Simulation summary

hexagonal HfPdSi (P-62m, No. 189) / r2SCAN meta-GGA / L*: 75 / CIELAB a*: 1 / b* coordinate in CIELAB colour space: 2 / colour coordinate C* (CIELAB): 2
orthorhombic Pt<sub>3</sub>Si (Pnma, No. 62) / r2SCAN meta-GGA / elastic stiffness constant C<sub>44</sub>: 63.1 GPa / elastic stiffness constant C<sub>55</sub>: 42.3 GPa / elastic stiffness constant C<sub>66</sub>: 55.4 GPa
monoclinic C<sub>7</sub>H<sub>9</sub>CuMo<sub>3</sub>N<sub>5</sub>O<sub>10</sub> (P2<sub>1</sub>/m, No. 11) / HSE06 hybrid DFT / highest Cu on-site moment magnitude within atom-centered spheres: 0.76 μB
trigonal SrPbHgCl<sub>6</sub> (P-31c, No. 163) / r²SCAN+rVV10 / E<sub>hull</sub>: 77 meV per atom / cohesive energy: 3.19 eV/atom / ρ<sub>calc</sub>: 4.42 g/cm3 / SOC-corrected formation energy: -1.630 eV/atom